Computed values

* CoFe (C2/m, #12): LDA (remark: doubtful: it includes the strain energy of another functional's geometry) energy per atom referenced to the P21/m atomic arrangement -11.24 meV/atom
* Pt$_{2}$SSe$_{3}$ (P$\bar{1}$, #2): PET-MAD-S 1.6 (machine-learned potential) (remark: doubtful: it includes the strain energy of another functional's geometry) energy per atom referenced to the P21/m atomic arrangement 2.255 meV/atom